Computed values

When the TaCo2Al(110) surface (P4/mmm, No. 123) (9.8 Å thick film) is calculated with PBEsol, the work function is 4.64 eV.
We ran PBE+D3(BJ) on InGaSSe (R3m, No. 160) and found that its atomic volume is 25.0 Å3/atom.
When Zn substituting for Cu (ZnCu) in sulvanite-type copper tantalum sulfide (dopant: Zn, 16.7%) is calculated with PBEsol (remark: doubtful), the average of the 4 shortest interatomic distances from the doping site is 2.391 angstrom.
We ran r²SCAN on t-hafnium dioxide and found that its computed energy band gap is 5.10 eV. In the lab, HfO2 (monoclinic, P21/c) shows a band gap of 6.0 eV (approximate).
We ran PBEsol on a (100) film of manganese(IV) oxide (MnO2) (t ≈ 9 Å, outermost O atoms replaced with S) and found that its magnetization M is 1.00 μB per atom.
When the TaWSi4(010) surface (Cmmm, No. 65) (11.9 Å thick film) is calculated with PBE (remark: doubtful: it includes the strain energy of another functional's geometry), the surface energy γ is 2.26 J/m².
We ran HSE06 on a (11-20) film of Bi (about 12 Å thick, with Sb for the outermost Bi) (remark: doubtful: the step to a band edge, which was taken from another method's bands, may not hold here) and found that its work function is 4.67 eV.
We ran r2SCAN+rVV10 on Al substituting for Sn (AlSn) in SnSb2Se2Te2 (R3m, No. 160) (site fraction 1/4) and found that its lattice constant a is 4.165 angstrom, its c-axis length is 41.03 angstrom, its average of the 3 shortest interatomic distances from the doping site is 2.469 angstrom and its ΔV_atom/V_atom is -1.927 %.
We ran LDA on PbSbAsO6 (P312, No. 149) and found that its compression modulus is 116 GPa.
We ran PBEsol on the zinc blende cadmium(II) oxide(110) surface (7.3 Å thick film) and found that its E_vac − E_VBM is 5.78 eV.
When the PbGeSSe(100) surface (Pmn21, No. 31) (4.1 Å thick film) is calculated with PET-OMAD-S (machine-learned potential), the surface energy γ is 0.27 J/m².
When CdSnSiGeO7 (P1, No. 1) is calculated with r²SCAN (remark: doubtful), the direction-averaged hole mass mh (harmonic mean) is 2.774 mₑ.
We ran optB88-vdW on B2 TiZn (Pm-3m, No. 221) and found that its atomic volume is 15.6 Å3/atom.
When a neutral S vacancy (VS) in MgPb2SSe2 (P-3m1, No. 164) (24-atom supercell, referenced to the pure elements) is calculated with PBE, the E_f is 2.04 eV.
When the (11-20) surface of Sn3Se2Te (P-3m1) (4.4 Å film) is calculated with PBE, the conduction band minimum below the vacuum level is 3.62 eV.
When Zn substituting for Al (ZnAl) (site 2 of 3) in Mg5Al3 (Amm2, No. 38) (site fraction 1/24) is calculated with MACE-MPA-0 (machine-learned potential), the substitution energy E_sub is -0.09 eV.